Calculated properties

PBEsol on r2SCAN geometries predicts that a Ti vacancy (in the electrode's outer plane; nearest its centre are N at 2.2 Å, N at 2.2 Å and N at 2.2 Å) in a stack of TiN(001)/a-HfO$_2$/TiN(001) MIM structure (remark: atoms' shifts narrowly missed their lab check; one small model of the interface; the stack has a lower, rebuilt form) has an initial-state Ti 2p binding-energy shift caused by the defect (mean over 2 atoms 2.9 Å from the defect's centre) of 0.03 eV, an initial-state Ti 2p binding-energy shift caused by the defect (mean over 3 atoms 3.0 Å from the defect's centre, the lower in value of 2 sorts there) of 0.01 eV, an initial-state Ti 2p binding-energy shift caused by the defect (one atom 3.0 Å from the defect's centre, the higher in value of 2 sorts there) of 0.04 eV, an initial-state Hf 4f binding-energy shift caused by the defect (one atom 3.1 Å from the defect's centre) of -0.37 eV, an initial-state O 1s binding-energy shift caused by the defect (one atom 3.6 Å from the defect's centre) of -0.12 eV and an initial-state N 1s binding-energy shift caused by the defect (one atom 3.6 Å from the defect's centre) of -0.04 eV.